Calculated properties

ZrF4 (amorphous), reaction Zr* + 4 F* + 2 SiH4(g) → Zr vacancy + ZrH2F2(g) + 2 SiH3F(g) at a top Zr atom (originally bonded to 6 F), 1.39 nm² slab cell by rev-vdW-DF2//r2SCAN+rVV10 (remark: r2SCAN+rVV10 missed its lab check on which materials etch; one site of one small amorphous model) → total reaction energy per atom removed 4.74 eV